Simulation summary

formula  space group  case  functional  remark  result  experimental value
Ga4 Sn3 Sr11  Fm$\bar{3}$m  dilute solid solution of copper  DFT-r2SCAN  it replaces Sr  solution enthalpy at the solid solubility limit 0.20 eV; ΔV -35.1 Å³ per solute atom  -
Mg2 Mn1 Te3  Cc  (010) facet, MgMnTe$_2$-terminated, with MgMnTe$_2$ beneath, from the bulk band edges  DFT-HSE06  -  electron affinity χ 3.06 eV  -
zincblende InP  -  C-vacancy pair ($\mathrm{C_{P}}$–$\mathrm{V_{In}}$)  DFT-HSE06  C_P–v_In(+1) can rearrange into a lower defect; C_P–v_In(0) can rearrange into a lower defect; C_P–v_In can rearrange into a lower defect  E(0/+1) - E$_{VBM}$ 0.55 eV; E$_{CBM}$ - E(0/+1) 0.80 eV  -
rutile GeO$_2$  -  As-N pair ($\mathrm{As_{Ge}}$–$\mathrm{N_{O}}$)  PBE0  As_Ge–N_O(+6) may not be converged; the host may rearrange around As_Ge–N_O(+6); N_O(+5) can rearrange into a lower defect; N_O(+5) may not be converged; the host may rearrange around N_O(+5)  pairing energy ($\mathrm{As_{Ge}}^{+1}$ + $\mathrm{N_{O}}^{+5}$ ⇌ ($\mathrm{As_{Ge}}$–$\mathrm{N_{O}}$)$^{+6}$, energy cost of separating the pair) -0.77 eV  -
wurtzite ZnTe  P6$_3$mc  (11$\bar{2}$0) facet, ZnTe-terminated, with ZnTe beneath, from the bulk band edges  DFT-HSE06  -  electron affinity χ 3.18 eV  ZnTe (F-43m): electron affinity = 3.5 eV (approximate value)
Na2Li(NH2)3  P42/m  Mg on Li's site  r²SCAN with HSE06 band edges  -  E(0/+1) - E$_{VBM}$ 3.96 eV; E$_{CBM}$ - E(0/+1) 0.03 eV  -
B1 BaO  -  F substituting for O ($\mathrm{F_{O}}$)  DD-RSH-CAM  -  E(0/+1) - E$_{VBM}$ 4.58 eV; E$_{CBM}$ - E(0/+1) 0.00 eV  -
O3 Sc1 Y1  P6$_3$cm  Mg substituting for Y ($\mathrm{Mg_{Y}}$), growth environment in which the defect forms most readily, lattice site 4b (1/3, 2/3, 0.04)  r²SCAN with HSE06 band edges  further charges may be stable  formation energy ΔE$_f$ with the Fermi level at the center of the bandgap 1.22 eV  -
HoTaO4  C2/c  Cl on O's site, site 8f at 0.16 0.29 0.66, in the growth that favours it most  r²SCAN with HSE06 band edges  further charges may be stable  ΔE$_f$(q = +1) with the Fermi energy at the VBM -1.57 eV; ΔE$_f$(q = 0) with the Fermi energy at the VBM 2.66 eV; ΔE$_f$(q = -1) with the Fermi energy at the VBM 7.43 eV  -
CuAl$_x$Sc$_{1-x}$O$_2$ (x = 0.233)  R$\bar{3}$m  substitutionally disordered alloy  DFT-r2SCAN  -  mean atomic volume 12.0 Å^3/atom  -
Pd8Al21  I41/a  (100) surface, ending in Al over Al and Al  DFT-r2SCAN  -  work function 4.16 eV  -
Cd1 Te2 Zn1  R3m  Li substituting for Zn ($\mathrm{Li_{Zn}}$)  DD-RSH-CAM  -  E(-1/0) - E$_{VBM}$ 0.06 eV; E$_{CBM}$ - E(-1/0) 2.05 eV  -
B2 ScAl  Pm$\bar{3}$m  (111) facet, Sc-terminated, with Al beneath  DFT-r2SCAN  -  work function 2.54 eV  -
Bi2TeS2  R3m  Te on Bi's site, site 3a at 0 0 0  r²SCAN+rVV10 with HSE06 band edges  -  E(0/+1) - E$_{VBM}$ 1.15 eV; E$_{CBM}$ - E(0/+1) 0.00 eV  -
Ca6 Mo1 O8  I4/mmm  -  r²SCAN+U  -  magnetic moment per atom 0.00 μB/atom  -
LiSrSeBr  R-3m  -  r²SCAN+rVV10  -  layer thickness d (between outermost atomic centres) 10.38 Å; relaxation strain of the exfoliated layer -0.2 %; interlayer d-spacing of the bulk 13.35 Å; d$_{min}$ (interlayer, atom to atom) 3.94 Å  -